First-principles data

rhombohedral AuSnSb [R3] was studied in r2SCAN, where its formation energy equals 0.0 eV per atom.

tetragonal Ta₄Ir [I4/m] was studied in vdW-DF2 (remark: doubtful: it includes the strain energy of another functional's geometry), where its formation energy equals -0.3 eV per atom.

Ag2Pt3Cu3 [R-3m] was studied in PET-OMat-S (machine-learned potential), where its formation energy equals 0.0 eV per atom.

Within HSE06, tetragonal La₅As₄Bi [I4/mmm] (remark: doubtful: it includes the strain energy of another functional's geometry) is found to have a formation energy of -1.7 eV per atom.

Within SevenNet-0+D3(BJ) (machine-learned potential), monoclinic Sn₂PtS₆ [C2/m] is found to have a formation energy of -0.5 eV per atom.

Within PBEsol, MgRh2Zn3 [P21/m] is found to have a formation energy of -0.4 eV per atom.

Within optB86b-vdW, tetragonal PdAg₈ [I4/mmm] (remark: doubtful: it includes the strain energy of another functional's geometry) is found to have a formation energy of 0.0 eV per atom.

W3Pt [Pm-3n] was studied in TPSS (remark: doubtful: it includes the strain energy of another functional's geometry), where its formation energy equals 0.0 eV per atom.